First-principles data

compound & case & theory & remark & -1/-2 CTL referenced to the 4H-SiC VBM [eV] \\
\hline
silicon vacancy close to the interface between a SiO2 overlayer and 4H-SiC(11-20) & interface 1, 2.3 Å deep in SiC (4H polytype), site with C coordination number 4 & HISS & one site in one model; the defect moves or rebonds away from this site; the same calculation in HSE06 missed its lab check & 3.02 \\